Calculated properties

| Crystal | Space group | System | Method | Remark | Cleavage energy Ecl [J/m2] |
|---|---|---|---|---|---|
| Mo2S3Se | Pm, #6 | 2D sheet, 4 monolayers | PET-OMat-S+D3(BJ) (machine-learned potential) | - | 0.55 |
| tetradymite-type Bi2Se2Te | - | 2D sheet, 2 monolayers | PET-OMat-S+D3(BJ) (machine-learned potential) | - | 0.35 |
| NbO2 | P6_3/mmc, #194 | 2D sheet, 1L | PBE+D3(BJ) | - | 0.44 |
| alpha-Sb2Te3 | - | 2D sheet, 3 monolayers | r²SCAN+D3(BJ) | - | 0.34 |
| TlGaSeTe | R3m, #160 | 2D sheet, 1L | PBE+D3(BJ) | - | 0.32 |
| GaAlO3 | R3m, #160 | 2D sheet, 2 monolayers | SevenNet-0+D3(BJ) (machine-learned potential) | doubtful: the reference from which the result counts may be unsound | 1.05 |
| HfTe2 | P-3m1 | sheet, 5 layers | PBE+D3(BJ) | - | 0.56 |
| BN | Fmm2, #42 | 2D sheet, 5 monolayers | DFT (LDA) | - | 0.12 |
| Ga2TeSe | P6_3mc, #186 | 2D sheet, 1L | PET-OMat-S+D3(BJ) (machine-learned potential) | - | 0.30 |
| H4CdZnO4 | P2/m, #10 | 2D sheet, 1L | r²SCAN+D3(BJ) | - | 0.61 |
| AlVSe4 | P2/m | sheet, 1 layer | PBE+D3(BJ) | - | 0.50 |
| ZrSnS4 | P2/m, #10 | 2D sheet, 1L | PBE+D3(BJ) | - | 0.35 |
| MoCrO5S | Pm, #6 | 2D sheet, 2 monolayers | PET-OMat-S+D3(BJ) (machine-learned potential) | - | 0.27 |
| beta-GaSe | P63/mmc | sheet, 3 layers | PBEsol+D3(BJ) | - | 0.49 |
| CuZnAsBr | R3m, #160 | 2D sheet, 4 monolayers | PBE+D3(BJ) | doubtful | 0.35 |
| PtPBr | P3m1, #156 | 2D sheet, 3 monolayers | PBE+D3(BJ) | - | 0.40 |
| MoVS3Te | Pm, #6 | 2D sheet, 1L | PBE+D3(BJ) | - | 0.62 |
| Bi2Sb2As3Br3 | Cm, #8 | 2D sheet, 1L | PBE+D3(BJ) | - | 0.21 |
| rhombohedral Bi2Se3 | R-3m | sheet, 3 layers | SevenNet-l3i5+D3(BJ) (machine-learned potential) | - | 0.39 |
| InGaSe2 | P6_3mc, #186 | 2D sheet, 1L | PBE+D3(BJ) | - | 0.30 |
| α-GeSe | - | 2D sheet, 3 monolayers | optB88-vdW | doubtful | 0.50 |
| beta-V2O5 | P2_1/m, #11 | 2D sheet, 1L | PBE+D3(BJ) | - | 0.36 |
| BiAlS3 | P3m1, #156 | 2D sheet, 1L | PBE+D3(BJ) | - | 0.34 |
| ScCl3 | R-3, #148 | 2D sheet, 4 monolayers | PET-OMat-S+D3(BJ) (machine-learned potential) | - | 0.19 |